First-principles data

When orthorhombic TiHfSi<sub>2</sub> in Pmc2<sub>1</sub>, #26 is calculated with DFT (PBEsol), the lattice parameter a is 3.697 Å, the unit-cell edge length b is 5.107 Å, the unit-cell edge length c is 6.683 Å, the ρ is 7.438 g/cm³, the avg. NN distance r<sub>NN</sub> is 2.521 Å and the smallest interatomic separation is 2.420 Å.

When alpha-cristobalite SiO2 in P41212 is calculated with DFT (PBE), the lattice parameter a is 5.083 Å, the unit-cell edge length c is 7.096 Å, the ρ is 2.177 g/cm³, the avg. NN distance r<sub>NN</sub> is 1.626 Å and the smallest interatomic separation is 1.626 Å. In the lab, it shows a = 4.96, c = 6.94 Å (α-cristobalite) and a density of 2.26 g/cm³ (cristobalite, X-ray density, phase in fly ash sintered at 1200 C, X-ray diffraction).

When a substitutional Si impurity at the Al site (Si<sub>Al</sub>) (next to 9 Al and 3 Mo) in rhombohedral Al<sub>10</sub>MoNb in R-3, #148 (1 in every 40 substituted) is calculated with DFT (PBE), the energy of substitution is 0.4 eV.

When rhombohedral LiNS<sub>3</sub> in R-3c, #167 is calculated with DFT-LDA, the electronic density of states near the Fermi level (within about 0.4 eV) is 0.200 states/eV per atom.

We ran DFT (PBEsol) on the (001) facet of tetragonal SnNa<sub>4</sub>S<sub>4</sub> in P-42<sub>1</sub>c, #114 (3.5 Å thick film) and found that its surface energy γ is 0.3 J/m2.

We ran r2SCAN meta-GGA on rocksalt ThN and found that its lattice parameter a is 5.169 Å, its ρ is 11.83 g/cm³, its avg. NN distance r<sub>NN</sub> is 2.585 Å and its smallest interatomic separation is 2.585 Å. Measurements on it find a = 5.159 Å (NaCl type, 298 K, melted, up to 1.2% oxygen impurity, Debye-Scherrer X-ray diffraction) and a density of 11.9 g/cm³.

When the (110) facet of tetragonal Al<sub>3</sub>CuNiIr in P4mm, #99 (4.2 Å thick film) is calculated with DFT (PBE), the electronic density of states near the Fermi level (within about 0.2 eV) is 0.501 states/eV per atom.

When a neutral missing O atom (V<sub>O</sub>) (3-fold site) in monoclinic SnMnO<sub>4</sub> in P2/m, #10 (24-atom supercell) is calculated with DFT (PBEsol), the average outward displacement of the defect's nearest neighbors is -0.073 Å and the maximum host-atom displacement is 0.140 Å.

We ran PBE+D3(BJ) on a substitutional Sn impurity at the Bi site (Sn<sub>Bi</sub>) (site 1 of 2) in monoclinic Bi<sub>2</sub>Sb<sub>2</sub>SeTe<sub>5</sub> in Cm, #8 (1 in every 6 substituted) and found that its energy of substitution is 0.1 eV.

When a substitutional Ba impurity at the Sr site (Ba<sub>Sr</sub>) in tetragonal Au<sub>2</sub>SrO<sub>4</sub> in I4<sub>1</sub>/a, #88 (1 in every 4 substituted) is calculated with HSE06@PBE, the computed largest gap near E<sub>F</sub> is 3.076 eV and the computed HOMO-LUMO energy gap ΔE<sub>HL</sub> is 3.076 eV.

We ran DFT (PBEsol) on tetragonal In<sub>4</sub>As<sub>2</sub>PSb in I-4, #82 and found that its maximum zone-centre phonon frequency ω<sub>max</sub> of the modelled cell is 290.9 cm-1 and its alloy formation enthalpy from the I-42m parent compounds In<sub>4</sub>P<sub>3</sub>Sb and In<sub>4</sub>As<sub>3</sub>Sb is 3.188 meV/atom.

When a substitutional Se impurity at the S site (Se<sub>S</sub>) (6-fold site) in a sheet of GeBi<sub>2</sub>S<sub>2</sub>Te<sub>2</sub> (1 in every 8 substituted) is calculated with DFT-LDA (remark: doubtful), the electron affinity is 5.4 eV.

When InBi in P4/nmm is calculated with DFT (PBEsol), the lattice parameter a is 4.873 Å and the unit-cell edge length c is 4.910 Å. Measurements on it find a = 5.015, c = 4.781 Å.

When the (010) facet of orthorhombic PtTiSi in Pnma, #62 (3.8 Å thick film) is calculated with PW91, the vacuum work function is 4.5 eV.

We ran SevenNet-0 (machine-learned potential) on orthorhombic Ag<sub>2</sub>Li<sub>2</sub>SO in Immm, #71 and found that its G<sub>VRH</sub> is 12.39 GPa, its aggregate Young's modulus Y (VRH) is 34.16 GPa, its maximum zone-centre phonon frequency ω<sub>max</sub> of the modelled cell is 518.1 cm-1, its alloy formation enthalpy from the I4/mmm parent compounds LiAgO and LiAgS is 36.51 meV/atom, its ν (Hill average) is 0.378 and its aggregate compressional wave velocity V<sub>P</sub> is 3.853 km s⁻¹.

When the (11-20) facet of trigonal AlIn<sub>2</sub>As<sub>2</sub>Sb in P3m1, #156 (8.6 Å thick film) is calculated with DFT (PBEsol), the electron affinity is 4.0 eV.

We ran SCAN on Ag substituting for Ni (9-fold site) in Ni2Al5 in P63/mmc (1 in 8) (remark: doubtful: it includes the strain energy of another functional's geometry) and found that its energy of substitution is 2.4 eV.

When monoclinic Zn<sub>5</sub>Cd<sub>3</sub>S<sub>8</sub> in Pm, #6 is calculated with HSE06@PBE, the computed band gap is 2.8 eV.

When D019 Ti3Sn in P63/mmc is calculated with DFT (PBE), the mean atomic volume is 18 A^3/atom.

When a neutral missing Ba atom (V<sub>Ba</sub>) in tetragonal SnZrBa<sub>2</sub>O<sub>6</sub> in P4/mmm, #123 (30-atom supercell) is calculated with r2SCAN meta-GGA, the average outward displacement of the defect's nearest neighbors is 0.095 Å and the maximum host-atom displacement is 0.118 Å.

We ran DFT (PBEsol) on the (100) facet of tetragonal FeLaSi in P4/nmm, #129 (16.2 Å thick film) (remark: doubtful) and found that its avg. NN distance r<sub>NN</sub> is 2.475 Å, its slab thickness between the outermost nuclei is 14.71 Å and its smallest interatomic separation is 2.251 Å.

When the (100) facet of orthorhombic GaInSb<sub>2</sub> in Pmn2<sub>1</sub>, #31 (8.9 Å thick film) is calculated with PBE+D3, the E<sub>vac</sub> − E<sub>VBM</sub> is 4.7 eV.

We ran DFT (PBEsol) on the (10-10) facet of 1T-PtTe<sub>2</sub> (14.0 Å thick film) and found that its surface energy γ is 0.7 J/m2.

We ran DFT (PBE) on trigonal BiSnCuAu in P3m1, #156 and found that its frequency of the lowest Γ-point optical mode (negative values denote imaginary frequencies) is 67.33 cm-1.